Simulation summary

compound & space group & case & functional & remark & result & measured \\
\hline
chalcopyrite CdGeP2 & I-42d & - & DFT (LDA) & - & energy of formation -0.1 eV/atom & formation enthalpy = -97.2 kJ/mol, or -0.252 eV/atom \\
AgHg2InSe4 & I-42m & - & PET-MAD-S 1.6 (machine-learned potential) & - & lowest optical phonon at the zone centre (negative if imaginary) 10.84 cm⁻¹ & - \\
rock-salt CsF & - & (001) in-plane biaxial strain of +2.25%, no out-of-plane cell relaxation & r2SCAN+SOC & - & mean electron mass 0.43 m_e & - \\
CsRbZnSe & No. 216 & - & r2SCAN+D3(BJ)-ATM & - & energy of formation -0.7 eV/atom & - \\
Cs4Au2BiSb & Amm2 & - & PET-OMat-S (machine-learned potential) & without LO-TO splitting & top optical phonon 155 cm-1 & - \\
Ag4Br2I3Cl3 & No. 8 & - & DFT (LDA) & - & density of states within about 0.4 eV of the Fermi level 0.627 states/eV per atom & - \\
CdSn2I3Br3 & Cm & - & r2SCAN+rVV10 & doubtful: the cell and its end members may not have kept one structure & energy of mixing from CdSn2I6 and CdSn2Br6 in the C2/m structure 24.43 meV/atom & - \\
CsRbNa2Ti2O6 & No. 38 & uniaxially strained by +3.6% along [100], zero transverse strain & DFT (r2SCAN) & - & static permittivity 12 & - \\